Calculated properties

| Crystal | Space group | System | expt. | Method | Remark | Result |
|---|---|---|---|---|---|---|
| MnAuZn2 | No. 123 | (110) surface plane, 7.8-Å-thick slab | - | LDA | doubtful: it includes the strain energy of another functional's geometry | surface energy per unit area 2.04 J m-2 |
| PbO | No. 129 | two-dimensional structure, 4L | - | HSE06@PBE | - | CBM depth below vacuum 2.56 eV |
| TiMo | No. 65 | - | - | revPBE | - | electronic density of states near the Fermi level (within about 0.2 eV) 1.260 states/eV per atom; average Fermi velocity 4.243 10⁵ m/s |
| VAsO5 | No. 2 | - | - | MACE-MPA-0+D3(BJ) (machine-learned potential) | doubtful: it relaxed to a cell whose proportions differ from the given one's by over 8% | G_VRH 11.44 GPa; Young's modulus (Voigt–Reuss–Hill average) 27.74 GPa; ν_VRH 0.213 |
| Ga2AlN3 | No. 8 | neutral nitrogen vacancy defect (site 6 of 6), calculated in a cell of 36 atoms | - | PBE | doubtful: the moment doesn't fit the electron count, so bands are partly filled on this k-mesh | total spin moment m_s of the cell 0.639 μB; maximum site-projected spin moment 0.044 μB |
| Li3SrGaTe4 | No. 215 | neutral tellurium vacancy defect, calculated in a cell of 36 atoms | - | PBE | - | average outward displacement of the defect's nearest neighbors 0.451 angstrom; greatest distance moved by any host atom 1.209 angstrom |
| Mg2PtSi | No. 194 | iron substituting for platinum, 1 out of 8 | - | LDA | - | unit-cell edge length a 4.212 angstrom; lattice constant c 8.444 angstrom; doped-site bond distance d_avg, averaged over the 3 nearest neighbours 2.276 angstrom; ΔV_atom/V_atom -0.988 % |
| As4P3I3 | No. 8 | two-dimensional structure, 2L | - | PBE+D3(BJ) | doubtful | CBM depth below vacuum 5.22 eV |
| ordered AlSe0.5S0.5 | - | two-dimensional structure | - | LDA | - | theoretical band gap E_g 1.92 eV |
| GeSiO4 | P-421m | (100) surface, 6.5 Å film | - | PBE | - | CBM depth below vacuum 5.40 eV |
| NiAs-type PtSb | P63/mmc | Ag substituting for Pt, 1 in 16 | - | PBE | - | electronic density of states near the Fermi level (within about 0.4 eV) 0.491 states/eV per atom |
| Ge2BiSbTe5 | Cm | - | - | PET-OMAD-S (machine-learned potential) | - | formation energy -0.09 eV atom⁻¹ |
| PtGeSb2Te5 | No. 156 | tin substituting for antimony (site 1 of 2), 25% Sn substitution | - | rev-vdW-DF2 | - | unit-cell edge length a 4.178 angstrom; lattice constant c 16.84 angstrom; doped-site bond distance d_avg, averaged over the 6 nearest neighbours 3.133 angstrom; ΔV_atom/V_atom 0.532 % |
| ordered KBr0.75Cl0.25 | No. 229 | - | - | PET-OMat-S (machine-learned potential) | - | mean atomic volume 31.9 Å3/atom |
| NaMnSb | No. 129 | (100) surface plane, 4.3-Å-thick slab | - | PBEsol | not the ground state | mean nearest-neighbour distance 2.731 angstrom; slab thickness between the outermost nuclei 2.340 angstrom; shortest interatomic distance 2.579 angstrom |
| ordered Sn0.75Ge0.25O2 | No. 71 | fluorine substituting for oxygen (site 1 of 3), 1 out of 16 | - | SevenNet-l3i5 (machine-learned potential) | - | substitutional energy -0.37 eV |
| Pt2Al9 | P21/c | (001) surface, 13.2 Å film | - | PBEsol | - | electronic density of states near the Fermi level (within about 0.2 eV) 0.309 states/eV per atom |
| ordered Al0.25In0.75N | No. 186 | - | - | r²SCAN | - | mean atomic volume 14.1 Å3/atom |
| TiGeSi | No. 15 | (001) surface plane, 10.9-Å-thick slab | - | PBE | - | mean nearest-neighbour distance 2.568 angstrom; slab thickness between the outermost nuclei 9.156 angstrom; shortest interatomic distance 2.478 angstrom |
| HgTe | F-43m | - | longitudinal speed of sound 2.76 km/s (298 K), Debye temperature 142 K (sphalerite, 0 K) | SevenNet-l3i5 (machine-learned potential) | - | polycrystalline longitudinal elastic wave velocity v_l 2.588 km s⁻¹; transverse sound velocity v_t of the polycrystalline aggregate 1.277 km s⁻¹; elastic-constant Debye temperature T_D 128.2 K |
| Cs3BrI2 | Cmmm | (100) surface, 12.6 Å film | - | PBEsol | - | CBM depth below vacuum 1.45 eV |
| TiTaS2Te2 | C2/m | sheet, 2 layers | - | LDA | - | work function Φ 4.92 eV |
| In3GaScAlN6 | Cm | - | - | MACE-MPA-0 (machine-learned potential) | - | transverse sound velocity v_t of the polycrystalline aggregate 3.178 km s⁻¹; elastic-constant Debye temperature T_D 437.8 K |
| Li4AgF5 | No. 12 | neutral lithium vacancy defect (6-fold site), calculated in a cell of 30 atoms | - | PBEsol | - | total spin moment m_s of the cell 1 μB; maximum site-projected spin moment 0.193 μB |
| ordered Ba0.25Sr0.75S | No. 221 | - | - | PBE | - | polycrystalline longitudinal elastic wave velocity v_l 4.812 km s⁻¹; transverse sound velocity v_t of the polycrystalline aggregate 2.829 km s⁻¹; elastic-constant Debye temperature T_D 302.3 K |
| Cu2TlTe2 | No. 139 | (100) surface plane, 3.9-Å-thick slab | - | PBE | - | work function Φ 4.90 eV |
| ScInN2 | P3m1 | (11-20) surface, 7.1 Å film | - | HSE06 | - | theoretical E_g (direct) 2.520 eV |
| CuPt-ordered GaP0.5As0.5 | - | (11-20) surface plane, 5.9-Å-thick slab | - | PBEsol | - | VBM depth below vacuum 5.18 eV |
| anhydrite II (CaSO4) | - | (100) surface plane, 3.5-Å-thick slab | - | r²SCAN | - | surface energy per unit area 0.43 J m-2 |
| Ba2SnPbO6 | No. 87 | (100) surface plane, 11.8-Å-thick slab | - | SCAN | - | CBM depth below vacuum 5.69 eV |
| ordered Cd0.5Hg0.5Te | No. 156 | (11-20) surface plane, 9.2-Å-thick slab | - | PBEsol | - | mean nearest-neighbour distance 2.761 angstrom; slab thickness between the outermost nuclei 7.301 angstrom; shortest interatomic distance 2.741 angstrom |
| CrB-type ZrSi | - | neutral silicon vacancy defect, 24-atom supercell, Si-rich conditions | - | PET-OMat-S (machine-learned potential) | - | formation enthalpy 2.46 eV |